Calculated properties

Calculations on orthorhombic HfFeAl (space group Amm2, No. 38) with r2SCAN meta-GGA yield an energy of formation of -0.39 eV/atom.
With r2SCAN+D4, we obtain for rhombohedral Si5Se6 (space group R-3m, No. 166) an energy of formation of -0.04 eV/atom.
With r2SCAN+rVV10, we obtain for tetragonal Li4Ag4Sn (space group I4/mmm, No. 139) an energy of formation of -0.20 eV/atom.
With r2SCAN meta-GGA, we obtain for rhombohedral Ca2Cu3SbO6 (space group R-3c, No. 167) an energy of formation of -1.82 eV/atom.
With r2SCAN meta-GGA, we obtain for triclinic Sc2Si2O7 (scandium disilicate) (space group P-1, No. 2) an energy of formation of -3.35 eV/atom.
With r2SCAN meta-GGA, we obtain for orthorhombic TmCo2Ga3 (space group Cmcm, No. 63) an energy of formation of -0.40 eV/atom.
With r2SCAN meta-GGA, we obtain for tetragonal Li3Mg4Ni (space group P4/mmm, No. 123) an energy of formation of -0.05 eV/atom.
Calculations on CaY4Ge3O13 (space group P63) with r2SCAN meta-GGA yield an energy of formation of -3.01 eV/atom.
Calculations on Ca3CdO4 (space group Cmmm) with r2SCANh yield an energy of formation of -2.73 eV/atom.
Calculations on monoclinic NiAu2GeO4 (space group P2/c, No. 13) with r2SCAN+U yield an energy of formation of -1.09 eV/atom.
Calculations on tetragonal AgIn2AsSe2 (space group I-4m2, No. 119) with r2SCAN meta-GGA yield an energy of formation of -0.48 eV/atom.
Calculations on orthorhombic Li2Tl2GeTe4 (space group Ibam, No. 72) with r2SCAN+rVV10 yield an energy of formation of -0.52 eV/atom.
With HSE06 hybrid DFT, we obtain for delafossite LuAgO2 (space group R-3m) an energy of formation of -2.34 eV/atom.
With r2SCAN meta-GGA, we obtain for Sc2ZrO5 (space group Cmc21) an energy of formation of -3.80 eV/atom.
With HSEsol, we obtain for monoclinic Lu2MoO6 (space group C2/c, No. 15) an energy of formation of -3.05 eV/atom.
With r2SCAN meta-GGA, we obtain for tetragonal YCuIn2 (space group I4/mmm, No. 139) an energy of formation of -0.45 eV/atom.